Simulation summary

According to DFT (r2SCAN), Ni2PdZn3 (P4/mmm, #123) has a density of states within about 0.2 eV of the Fermi level of 0.420 states/eV per atom, a Drude plasma energy (mean over directions) of 5.971 eV, a Drude plasma energy (in the basal plane) of 6.539 eV, a Drude plasma energy (along c) of 4.632 eV, a resistivity times mean free path, ρλ (mean over directions) of 9.749 10⁻¹⁶ Ω m² and a resistivity times mean free path, ρλ (in the basal plane) of 7.864 10⁻¹⁶ Ω m².

According to DFT-PBEsol, In2B3P5 (Imm2, #44) has a density of states within about 0.2 eV of the Fermi level of 0.110 states/eV per atom, a shear modulus (Hill average) of 56.16 GPa, a Young's modulus (Hill average) of 141.1 GPa, a Poisson's ratio (Hill average) of 0.256, a longitudinal speed of sound in a polycrystal of 6.235 km/s and a transverse speed of sound in a polycrystal of 3.570 km/s.

According to MS-B86bl, lutetium monosilicide (LuSi) (Cmcm, #63) has a density of states within about 0.2 eV of the Fermi level of 0.440 states/eV per atom.

According to WC, PdNi2Al (P4/mmm, #123) has a density of states within about 0.2 eV of the Fermi level of 0.883 states/eV per atom, a mean Fermi velocity of 2.585 10⁵ m/s, a spin polarisation near the Fermi level of -45.82 % and a largest spin moment on one atom of 0.306 μB.